1. alpha-Al₂O₃ (R3̄c), fluorine–fluorine defect pair (F_O–F_O), -1 charge state, S = 1/2, symmetry close to C1: DD-PBE0 on HSE06 geometries (remark: this charge is never the stable one) net spin on all the Al atoms 0.66 electrons, net spin on all the F atoms 0.05 electrons, net spin on all the O atoms 0.28 electrons